Simulation summary

When an O vacancy with added F near the interface of orthorhombic Hf0.5Zr0.5O2(100) on amorphous SiO2 (0.7 Å into the orthorhombic Hf0.5Zr0.5O2 from interface 1) is calculated with TASK (remark: one site in one model; shallow levels aren't counted), the most stable charge state for E$_{F}$ at the valence band maximum of orthorhombic Hf$_{0.5}$Zr$_{0.5}$O$_{2}$ is 1 e and the stable charge state with the Fermi level at the CBM of orthorhombic Hf$_{0.5}$Zr$_{0.5}$O$_{2}$ is -1 e.